Simulation summary

At the DFT-PBEsol level, CoFe in P-6m2 ([0001], [11-20] shear strain component = +2.25%) (remark: not the ground state) shows a density of states N(E) averaged over approximately E_F ± 0.2 eV of 1.542 states/eV per atom, a spin polarization near the Fermi level of -61.36 % and a largest local magnetic moment (spin contribution) of 2.427 μ_B. When unstrained Fe0.5Co0.5 (alloy) is measured, the ordered moment is 2.9 μB (for Fe, neutron diffraction).
According to DFT-PBE, PbHfO2 in R3m has a density of states N(E) averaged over approximately E_F ± 0.2 eV of 0.352 states/eV per atom and a mean magnitude of the group velocity on the Fermi surface of 5.908 10⁵ m/s.
At the revPBE level, NbIrAl2 in I-4m2 shows a density of states N(E) averaged over approximately E_F ± 0.2 eV of 0.652 states/eV per atom and a mean magnitude of the group velocity on the Fermi surface of 3.197 10⁵ m/s.
According to DFT-PBE, Au3Bi3In2Sn in P3m1 has a density of states N(E) averaged over approximately E_F ± 0.2 eV of 0.433 states/eV per atom.